r²SCAN gives PtFe₂CrN (space group P4/mmm, tetragonal) a DOS at the Fermi level (SOC included) of 0.49 per eV per atom and a binding energy per atom relative to free atoms (SOC included) of 4.83 eV/atom.